DFT results

r2SCAN+rVV10 gives cubic BaSrAuBi (#216) a compression modulus of 38 GPa. r2SCAN predicts that cubic Zr₃Cu₂Zn (#227) has an elastic tensor component C11 of 156 GPa, an elastic tensor component C12 of 99.4 GPa and an elastic tensor component C44 of 47.3 GPa. r2SCAN predicts that cubic Ta₃CoGa₂C (#227) has a ΔEf of -0.54 eV per atom. r2SCAN gives V4Mo4Cr (I4/mmm) (remark: metallic, and in good metals electrons carry most of the heat) a Pugh's ductility index (B/G) of 2.38, a compressional wave velocity of 6.28 km s⁻¹, a transverse sound velocity of 3.26 km s⁻¹, a vm of 3.65 km s⁻¹, a TD of 449 K and a minimum lattice contribution to the thermal conductivity of 1.2 W/m-K. HSE06 predicts that hexagonal CsRb₄KBi₂ (#187) has a theoretical smallest direct band-gap energy Eg,dir of 0.38 eV and a theoretical Eg (with SOC) of 0.00 eV. r2SCAN gives monoclinic Ca₃Y₂NpN₆ (#12) a CBM effective mass of 6.50 m_e. r2SCAN predicts that tetragonal MgHgSi₂P₄ (#82) has a splitting of the top two valence bands of 0.08 eV. r2SCAN gives triclinic Cr₂Mn₂₁C₆ (#1) an elastic tensor component C11 of 278 GPa, an elastic tensor component C12 of 59.4 GPa, an elastic tensor component C13 of 61.7 GPa, an elastic tensor component C22 of 249 GPa, an elastic tensor component C23 of 64.7 GPa and an elastic tensor component C33 of 245 GPa. r2SCAN gives orthorhombic Ni₂Pt₂Cu (#71) an interband imaginary permittivity ε″ at 0.5 eV of 137, an interband imaginary permittivity ε″ at 0.75 eV of 86, an interband imaginary permittivity ε″ at 1 eV of 57, an interband imaginary permittivity ε″ at 1.25 eV of 43, an interband imaginary permittivity ε″ at 1.5 eV of 34 and an interband imaginary permittivity ε″ at 2 eV of 20. r2SCAN gives trigonal NiAuSb₂ (#164) a number of 5p electrons per antimony atom in filled states of 3.4 and a centre of gravity of the occupied Sb 5p states with respect to the Fermi energy of -3.83 eV. r2SCAN+rVV10 gives triclinic TeS (#1) an elastic tensor component C45 of 1.2 GPa, an elastic tensor component C46 of 1.6 GPa and an elastic tensor component C56 of 10.6 GPa. r2SCAN+rVV10 gives rhombohedral La₅Y₃Se₈ (#166) an unscreened Drude ħω_p of 5.15 eV, a first (lowest) plasmon energy of 11.58 eV, a plasmonic quality factor −ε1/ε2 at 633 nm of 0.88, a solar absorptance at zero transmittance of 39 %, a luminous transmittance T_lum for a 10 nm thin film of 71 % and a width of the hyperbolic region of 0.00 eV. r2SCAN predicts that trigonal Ba₃CdNb₂O₉ (barium cadmium niobate) (#164) has a ΔEf of -2.97 eV per atom. r2SCAN predicts that monoclinic InWO₄F (#12) has a CBM effective mass of 2.80 m_e. r2SCAN gives trigonal Ca₂CuAu₆ (#164) an interband imaginary permittivity ε″ at 3 eV of 6.4 and an interband imaginary permittivity ε″ at 5 eV of 5.4. r2SCAN gives tetragonal YInGa₂ (#123) a real part of the dielectric constant at a wavelength of 633 nm of -15 and an imaginary relative permittivity (2nk) at 633 nm of 29.